Computed values

## wurtzite SnC (#186)
DFT (r2SCAN) results
lowest optical phonon at the zone centre (negative if imaginary): 101.8 cm⁻¹

## TaN (P63/mmc), on the lattice of ZrN
PET-OMAD-S (machine-learned potential) results
lowest optical phonon at the zone centre (negative if imaginary): 64.80 cm⁻¹